First-principles data

DFT-r2SCAN run on (100) 180° domain wall in orthorhombic Pca21 ZrO2, tetragonal distortion pattern preserved, polar layers offset by half a unit cell, strain perpendicular to the polar axis of 0% along a and -3% along b (remark: not checked against measurements; the functionals may have ended in unlike forms of the wall) finished: wall energy = 439.8 mJ/m²